DFT results

| Compound | Symmetry | System | Theory | Remark | Result |
|---|---|---|---|---|---|
| BaZn2AgSi | I4mm | - | PET-OMAD-S (machine-learned potential) | - | bulk modulus 56 GPa |
| tetragonal GeO₄Sn | I-4m2 | external pressure of 5 GPa | HSE06 | - | calculated minimum direct band gap 4.093 eV |
| trigonal LaN₂Sc | P3m1 | - | optB88-vdW | doubtful: it includes the strain energy of another functional's geometry | formation energy per atom -1.70 eV atom⁻¹ |
| orthorhombic Ni₂SiZr₂ | Immm | - | GGA-PBEsol | without LO-TO splitting | highest Γ-point phonon frequency 414 cm⁻¹ |
| cubic MnO₆Sr₂Te | Fm-3m | - | GGA-PBEsol | not the ground state | largest local magnetic moment (spin contribution) 3.991 μ_B; isotropic Poisson ratio (VRH) 0.311; vL (polycrystal) 6.134 km/s; polycrystalline transverse sound velocity 3.209 km/s; Debye temperature derived from elastic moduli 456.6 K |
| monoclinic HLiSe | Cc | - | HSE06 | without LO-TO splitting | highest Γ-point phonon frequency 2390 cm⁻¹ |
| monoclinic Cd₃O₂Te₄Zn₃ | Cm | - | GGA-PBEsol | - | density of states N(E) averaged over approximately EF ± 0.4 eV 0.166 states/eV per atom |
| orthorhombic Cu₂Ru | Immm | - | r²SCAN | - | e-ph coupling constant 0.466; electron mean free path λ (300 K) 5.043 nm |